| Formula | Case | Method | Remark | Result |
|---|---|---|---|---|
| gas-phase dissociative electron attachment e⁻ + SnHEt2 → SnEt2⁻ + H | - | B2GP-PLYP-D3(BJ)//ωB97X-D3(BJ) | not checked against measurements | thermochemical threshold energy at 0 K 1.08 eV |
| beta-silicon nitride | substitutional carbon on the nitrogen site, N site type: 3 × Si at mean 1.74 Å, spin polarization 1 μB at q = 0 and 0 μB at q = -1, metastable minimum used for q = 0 | DD-r²SCAN | such barriers missed their lab check, and real ones can be far lower | Marcus capture barrier (hole capture at charge -1) 0.95 eV |
| the reaction CH3C* → CH2C* + H* on Co(0001) | - | r²SCAN+rVV10//rev-vdW-DF2 | not checked against measurements | reaction energy (each species adsorbed separately) 0.04 eV |
| amorphous InGaZnO4 quenched at 270 K/ps | O atom (bonded to 1 Ga and 3 Zn; to 1 Ga and 2 Zn without the defect; 3.93 Å from the defect) at an O vacancy holding two H (charge +2; as one H on metal and a hydroxyl; the missing O was bonded to 2 In and 1 Ga; nearest metals Ga at 1.8 Å, In at 2.4 Å, Zn at 2.9 Å, In at 3.0 Å and In at 3.7 Å) | DFT (r2SCAN) | such values missed their lab check; a learned potential made the glass | quadrupole coupling C_Q of ¹⁷O -3.07 MHz; field-gradient asymmetry η 0.12 |
| a-Al2O3 with a surface OH coverage of 7.2 per nm² | bis(ethylbenzene)molybdenum adsorbed on a full inhibitor layer of aniline (bound by aniline + OH* → C6H6N* + H2O; 4.5 per nm²), less one molecule per cell,, 1.11 nm² supercell | rev-vdW-DF2//r²SCAN+rVV10 | not checked against measurements; one patch of a glass that a learned potential made; the slab has a lower form | molecular adsorption energy (negative if bound) -0.78 eV |
| 3-atom In cluster on Ru(0001), with a full layer of H in fcc hollows | adsorption only, no surface reaction | RPBE | the same calculation in r2SCAN+rVV10 missed its lab check | energy of the heaped or upright form less the flat-lying form 0.54 eV |
| polar orthorhombic (Pca21) ZrO2 with Sc on 6.25% of the cation sites and compensating vacancies on 1.56% of the O sites | on a (001) polar-phase template at +3% epitaxial strain, in its own energetically favored orientation, one Zr30Sc2O63 quasirandom configuration | DFT (LDA) | not checked against measurements | calculated band gap (counting any defect levels) 3.4 eV |
| (0001)-oriented graphite | one impact of a neutral 5 eV Ar atom, 45° off-normal incidence, aimed along a line 1.90 Å from one top-layer C atom and 0.92 Å from another, substrate temperature 0 K, depths relative to the highest substrate atom, negative above it | r²SCAN molecular dynamics | the total energy wasn't well conserved; one trajectory, not a mean | kinetic energy of the projectile (at 80.6 fs) 2.48 eV; kinetic energy of the projectile (at 98.8 fs) 2.65 eV; kinetic energy of the projectile (at 117 fs) 2.73 eV; kinetic energy of the projectile (at 135.2 fs) 2.75 eV; kinetic energy of the projectile (at 153.3 fs) 2.76 eV |
| o-HfO2 (Pca2₁, polar) | (111) film, +1% biaxial strain, homogeneous switching with exchange of the polar and spacer layers | DFT (r2SCAN) | the same calculation in r2SCAN+rVV10 missed its lab check; real films switch at far lower fields | intrinsic coercive field from the path's steepest slope (forward) 13.1 MV/cm; intrinsic coercive field from the path's steepest slope (backward) 13.2 MV/cm |
| bare Si(100), with buckled dimers (p(2×2)) | one impact of a neutral 50 eV Ar atom, incident along the normal, aimed at a point 0.1 Å from the middle of the widest gap between the top atoms, on a line that passes 2.00 Å from Si 1.4 Å below the top and 0.10 Å from Si 2.7 Å below the top, slab at 0 K, depths below the host's highest atom, negative above it | r²SCAN molecular dynamics | one trajectory, not a mean | kinetic energy of the projectile (at 26.6 fs) 13.54 eV; kinetic energy of the projectile (at 29.8 fs) 3.51 eV; kinetic energy of the projectile (at 177.4 fs) 0.19 eV; kinetic energy of the projectile (at 345.4 fs) 0.06 eV; kinetic energy of the projectile (at 495.4 fs) 0.88 eV; kinetic energy of the projectile (at 609.4 fs) 1.24 eV |
| gas-phase dissociative ionization e⁻ + GeMe3(StBu) → GeMe3⁺ + StBu + 2 e⁻ | - | ωB97M-V//ωB97X-D3(BJ) | not checked against measurements | thermochemical threshold energy at 0 K 9.63 eV |
| methylated a-SiO2 representing SiOCH, with surface densities of 2.8 nm⁻² for Si-CH3 and 1.4 nm⁻² for OH | AlCl3 adsorbed, 1.45 nm² supercell | r²SCAN+rVV10 | not checked against measurements; one patch of a glass that a learned potential made; the slab may have a lower form | molecular adsorption energy (negative if bound) -1.45 eV |